Calculated properties

Task: estimate the r2SCAN+rVV10 result for W adatom (single) on W(110), top layer W_3Zr in composition (remark: the added element's arrangement is assumed).
Answer: d_min(adatom–W) at the lowest-energy adsorption site 2.48 Å, height h at the preferred adsorption site, above the top atom of the clean surface 1.50 Å, Bader charge at the lowest-energy site -0.40 e and adatom spin moment magnitude (Hirshfeld) at the preferred adsorption site 0.00 Bohr magnetons